Simulation summary

[HSE06 hybrid DFT] B1 yttrium mononitride, yttrium-site ruthenium, 6.25% Ru doping: net spin magnetization integrated over the cell = 1 Bohr magnetons, max. atomic spin moment ms = 0.795 Bohr magnetons